HSE06 gives a Ga antisite on the N site (Ga_N) in gallium mononitride (charge -1, spin 1/2, about Cs symmetry, nucleus: Ga with 4 N at 1.91 to 1.95 Å, 4.94 Å from the atom with the most spin, mean of 2 alike) an e²qQ/h for ⁶⁹Ga of 6.15 MHz, a nuclear quadrupole coupling asymmetry η of 0.67, a net spin within the atom's Voronoi cell of 0.006 electrons, a s-projected spin magnetization within the atom's PAW sphere of 0.002 electrons, a local p-channel spin population (PAW-sphere projection) of 0.004 electrons and a d contribution to the site's PAW-sphere spin magnetisation of 0.001 electrons.